## KNa$_2$VSe$_4$ [I$\bar{4}$2m]
r²SCAN results
calculated band gap: 1.19 eV

## (10$\bar{1}$0)-oriented Sc$_2$CoAl$_3$ surface [P6$_3$/mmc], 4.5 Å thin film
EV93 results
calculated band gap: 0.00 eV

## (001)-oriented Pt$_8$Ni surface [I4/mmm], 5.8 Å thin film
GGA-PBEsol results
calculated band gap: 0.00 eV

## MgBe$_2$Zn$_2$S$_5$ [R3m]
N12-SX results
calculated band gap: 4.08 eV

## TaZn$_3$ [P6$_3$/mmc]
HISS results
calculated band gap: 0.00 eV

## MoWRe$_2$S$_4$Te$_4$ [Cm]
HSE12s results
calculated band gap: 0.00 eV

## Hf$_3$Zr$_2$SSe$_9$ [Cm]
HSE12 results
calculated band gap: 1.34 eV

## HfZrNbS$_6$ [P312], sheet, 1-layer-thick film
vdW-DF-cx results
calculated band gap: 0.00 eV

## Ca$_2$CdO$_3$, (001) film, around 10 Å thick, {110} surface in the parent cubic setting, substitutional Mg on the outermost Ca sites
GGA-PBEsol results
calculated band gap: 1.04 eV

## Zr$_6$RuSi$_2$ [P$\bar{6}$2m]
HSE results
calculated band gap: 0.00 eV

## Mg2CdZnS3Te [Pm]
HSEsol results
calculated band gap: 2.37 eV

## (110)-oriented Ti$_8$Ta surface [I4/mmm], 12.2 Å thin film
HSE results
calculated band gap: 0.00 eV

## CaMgYZn, (110) film, approx. thickness 10 Å, Sc instead of the outermost Ca
HSE results
calculated band gap: 0.00 eV

## InGa$_3$AlP$_5$ [Cm]
GGA-PBEsol results
calculated band gap: 1.35 eV

## (10$\bar{1}$0)-oriented D019 Fe$_3$Ga surface, 8.8 Å thin film
HSEsol results
calculated band gap: 0.00 eV

## AlInSe$_2$ [Cm]
HSE06+D3(BJ) results
calculated band gap: 1.91 eV

## (11$\bar{2}$0)-oriented V$_4$GeSiN$_2$ surface [P$\bar{6}$m2], 7.3 Å thin film
HSE12s results
calculated band gap: 0.00 eV

## (010)-oriented K$_2$AgVS$_4$ surface [Fddd], 9.6 Å thin film
HISS results
calculated band gap: 1.93 eV

## PdPt$_3$Te$_5$Se$_3$ [R3]
sX-LDA results
calculated band gap: 0.00 eV

## Cs$_3$RbBi$_4$H$_4$ [P1]
HSE results
calculated band gap: 0.70 eV

## (001)-oriented Zr$_4$CuSe$_4$S$_4$ surface [F$\bar{4}$3m], 10.4 Å thin film
r²SCAN results
calculated band gap: 0.00 eV

## CoAuSn$_6$ [R$\bar{3}$]
HSE results
calculated band gap: 0.00 eV

## (100)-oriented RbCuFCl$_2$ surface [I4/mcm], 14.6 Å thin film
r²SCAN results
calculated band gap: 0.00 eV

## (110)-oriented Fe$_4$Pt$_5$Ni surface [P4/mmm], 7.6 Å thin film
HISS results
calculated band gap: 0.00 eV

## SrCdAsI [R$\bar{3}$m]
r²SCAN+D3(BJ) results
calculated band gap: 1.09 eV

## Y$_6$C$_3$Br$_4$Cl$_2$ [P$\bar{1}$]
r²SCAN+D3(BJ) results
calculated band gap: 1.20 eV

## In4GaAs4Sb [I-4m2], (100) surface, 8.6 Å film
sX-LDA results
calculated band gap: 0.90 eV

## ScHfZr2 [Pnma], (001) surface, 6.4 Å film
r²SCAN results
calculated band gap: 0.00 eV

## Tl$_5$Br$_4$I [C2/m]
HSEsol results
calculated band gap: 2.81 eV

## Pb$_4$SnS$_3$Se$_2$ [Imm2]
HISS+SOC results
calculated band gap: 0.23 eV

## (001)-oriented MnAlSi surface [P4/nmm], 11.4 Å thin film
LDA results
calculated band gap: 0.00 eV

## MnPtCuAl, (110) film, film thickness ~11 Å
HSE results
calculated band gap: 0.00 eV